Computed values

Compound, Symmetry, System, Method, Remark, Result
monoclinic ZrO2, -, "S incorporated on the O sublattice, charge +1, spin 1/2, on the O site with 3 Zr at a mean 2.09 Å, about C1 symmetry, nucleus: O with 4 Zr at 2.18 to 2.28 Å, 2.86 Å from the atom with the most spin", PBEsol on HSE06 geometries, this charge is never the stable one, "Fermi contact hyperfine coupling a_iso of ¹⁷O -13.8 MHz; axial component of the ¹⁷O hyperfine tensor, (A∥ − A_iso)/2 -7.94 MHz; ¹⁷O nuclear quadrupole coupling e²Qq/h -0.69 MHz; Voronoi spin population of the atom 0.055 electrons"
baddeleyite-type HfO2, -, "Ti incorporated on the Hf sublattice neighboring S incorporated on the O sublattice, charge +1, spin 1/2, on the O site with 3 Hf at a mean 2.08 Å, about C1 symmetry, nucleus: O with 3 Hf at 2.12 to 2.24 Å and 1 Ti at 2.45 Å, 2.72 Å from the atom with the most spin", PBEsol on HSE06 geometries, this charge is never the stable one, "Fermi contact hyperfine coupling a_iso of ¹⁷O -6.13 MHz; axial component of the ¹⁷O hyperfine tensor, (A∥ − A_iso)/2 -5.12 MHz; ¹⁷O nuclear quadrupole coupling e²Qq/h 0.43 MHz; Voronoi spin population of the atom 0.034 electrons"
beta-Ga2O3, -, "Li incorporated on the Ga sublattice neighboring Fe incorporated on the Ga sublattice, charge -2, spin 5/2, on the Ga site with 6 O at a mean 2.00 Å and the Ga site with 6 O at a mean 2.00 Å, about C1 symmetry, nucleus: O with 2 Ga at 1.82 to 1.84 Å and 1 Fe at 1.99 Å, 1.99 Å from the atom with the most spin", PBEsol on HSE06 geometries, -, "Fermi contact hyperfine coupling a_iso of ¹⁷O -17.1 MHz; axial component of the ¹⁷O hyperfine tensor, (A∥ − A_iso)/2 -1.62 MHz; ¹⁷O nuclear quadrupole coupling e²Qq/h 5.67 MHz; Voronoi spin population of the atom 0.121 electrons"
alpha-Al2O3, R-3c, "Ni on Al's site, charge -1, spin 1, about C3 symmetry, nucleus: O with 4 Al at 1.83 to 2.01 Å, 4.2 Å from the atom with the most spin, mean of 3 alike", DD-PBE0 on HSE06 geometries, -, "Fermi contact hyperfine coupling a_iso of ¹⁷O -0.88 MHz; axial component of the ¹⁷O hyperfine tensor, (A∥ − A_iso)/2 -0.24 MHz; ¹⁷O nuclear quadrupole coupling e²Qq/h 2.30 MHz; Voronoi spin population of the atom 0.002 electrons"
cubic Y2O3, Ia-3, "Ca on Y's site next to Hf on Y's site, charge -1, spin 1/2, on the Y site with 6 O at a mean 2.28 Å and the Y site with 6 O at a mean 2.28 Å, about C1 symmetry, nucleus: O with 4 Y at 2.22 to 2.28 Å, 4.15 Å from the atom with the most spin", PBEsol on HSE06 geometries, -, "Fermi contact hyperfine coupling a_iso of ¹⁷O -14.1 MHz; axial component of the ¹⁷O hyperfine tensor, (A∥ − A_iso)/2 -2.96 MHz; ¹⁷O nuclear quadrupole coupling e²Qq/h -0.87 MHz; Voronoi spin population of the atom 0.060 electrons"
MgO, Fm-3m, "B on Mg's site next to B on Mg's site, charge +1, spin 1/2, about C2 symmetry, nucleus: O with 6 Mg at 2.01 to 2.13 Å, 4.05 Å from the atom with the most spin, mean of 2 alike", r²SCAN on HSE06 geometries, this charge is never the stable one; in a test radical the isotropic part was over 25% off the all-electron value, "Fermi contact hyperfine coupling a_iso of ¹⁷O -1.42 MHz; axial component of the ¹⁷O hyperfine tensor, (A∥ − A_iso)/2 -0.38 MHz"